| Crystal | Symmetry | Case | Method | Remark | Result |
|---|---|---|---|---|---|
| rhombohedral La₆Ir₂CoAu | No. 146 | Pt replacing Ir (next to 1 Co and 6 La), 1 of 6 replaced | SevenNet-l3i5 (machine-learned potential) | - | energy of substitution -0.76 eV |
| ZrV2SnSe8 | C2 | sheet, 1 layer | PBEsol+DMFT | - | largest screened d-shell local moment in the paramagnetic phase 1.195 μ_B; max. instantaneous d moment 2.048 μ_B; ratio of the quasiparticle effective mass to the band mass 1.802 |
| τ-manganese aluminum | No. 123 | Lu replacing Mn, 1 of 16 replaced | HSE06 | doubtful | net spin magnetization integrated over the cell 51.58 μ_B |
| monoclinic potassium germanium trichloride (KGeCl₃) | No. 11 | In replacing Ge, 1 of 6 replaced | HSE06 | - | lattice parameter along the a axis 5.659 Å; unit-cell parameter b 7.129 Å; c 8.208 Å; mean dopant-site bond length (CN = 3) 2.478 Å; atomic volume change ΔΩ/Ω_0 1.307 % |